{"formula": "dissociation of gaseous WOF4(AsH3) into WOF4 and AsH3", "xc": "r²SCAN-D4//ωB97X-D3(BJ)", "remark": "not checked against measurements", "BDE at 0 K [eV]": 0.33}
{"formula": "gas-phase dissociation AlMe2(acac) → AlMe(acac) + CH3", "case": "acac: acetylacetonato", "xc": "PBE0-D3(BJ)//ωB97X-D3(BJ)", "remark": "not checked against measurements", "BDE at 0 K [eV]": 3.61}
{"formula": "gas-phase dissociation TiCp2Me → TiCpMe + Cp", "xc": "PBE0-D3(BJ)//ωB97X-D3(BJ)", "remark": "not checked against measurements", "BDE at 0 K [eV]": 3.88}
{"formula": "cleavage of the HOCO–H bond in gas-phase HCOOH", "case": "parent molecule: formic acid", "xc": "PBE0-D3(BJ)//ωB97X-D3(BJ)", "remark": "not checked against measurements", "BDE at 0 K [eV]": 4.10}